Simulation summary

r²SCAN+rVV10 predicts that AuRbCsCl in #160 has a density of states effective mass for electrons of 0.45 m_0, a conduction-band effective DOS at 300 K of 7.7e+18 cm^-3, a CB1–CB2 separation of 2.41 eV, an effective mass of a hole (m*h) of 3.4 m_0, a DOS effective mass m*_DOS (holes) of 9.2 m_0 and a valence-band effective DOS at 300 K of 7e+20 cm^-3.
DFT (r2SCAN) predicts that OsCuLi4O6 in #5 has a density of states effective mass for electrons of 1.7 m_0, a conduction-band effective DOS at 300 K of 5.7e+19 cm^-3, a ΔE to next CB (same spin) of 0.17 eV, a ΔE from CBM to opposite-spin CBM of 0.60 eV, an effective mass of a hole (m*h) of 5.4 m_0 and a DOS effective mass m*_DOS (holes) of 4.8 m_0.
r²SCAN+rVV10 gives H5IO6 in #14 a density of states effective mass for electrons of 0.67 m_0, a conduction-band effective DOS at 300 K of 1.4e+19 cm^-3, a CB1–CB2 separation of 0.24 eV, an effective mass of a hole (m*h) of 13 m_0, a DOS effective mass m*_DOS (holes) of 14 m_0 and a valence-band effective DOS at 300 K of 1.3e+21 cm^-3.
r²SCAN+rVV10 predicts that Bi2RbCs2Br9 in #150 has a density of states effective mass for electrons of 0.49 m_0, a conduction-band effective DOS at 300 K of 8.5e+18 cm^-3, a CB1–CB2 separation of 0.39 eV, an effective mass of a hole (m*h) of 1.4 m_0, a DOS effective mass m*_DOS (holes) of 3.6 m_0 and a valence-band effective DOS at 300 K of 1.7e+20 cm^-3.
r²SCAN+rVV10 predicts that C8H20N2O2S in C2/c has a density of states effective mass for electrons of 1.6 m_0, a conduction-band effective DOS at 300 K of 4.9e+19 cm^-3, a CB1–CB2 separation of 0.00 eV, a DOS effective mass m*_DOS (holes) of 26 m_0, a valence-band effective DOS at 300 K of 3.3e+21 cm^-3 and a valence-band separation Ev1 − Ev2 of 0.00 eV.
r²SCAN+rVV10 gives C14H24N2O16S2 in #2 a density of states effective mass for electrons of 15 m_0, a conduction-band effective DOS at 300 K of 1.5e+21 cm^-3, a CB1–CB2 separation of 0.11 eV, an effective mass of a hole (m*h) of 18 m_0, a DOS effective mass m*_DOS (holes) of 9.7 m_0 and a valence-band effective DOS at 300 K of 7.6e+20 cm^-3.
DFT (r2SCAN) gives FrCu3O2 in P-3m1 a density of states effective mass for electrons of 1.8 m_0, a conduction-band effective DOS at 300 K of 5.9e+19 cm^-3, a CB1–CB2 separation of 0.98 eV, an effective mass of a hole (m*h) of 1.2 m_0, a DOS effective mass m*_DOS (holes) of 2.9 m_0 and a valence-band effective DOS at 300 K of 1.2e+20 cm^-3.
DFT (r2SCAN) gives CaTl2P2O6 in #166 a density of states effective mass for electrons of 1.6 m_0, a conduction-band effective DOS at 300 K of 5.3e+19 cm^-3, a CB1–CB2 separation of 0.45 eV, an effective mass of a hole (m*h) of 1.1 m_0, a DOS effective mass m*_DOS (holes) of 1.4 m_0 and a valence-band effective DOS at 300 K of 4e+19 cm^-3.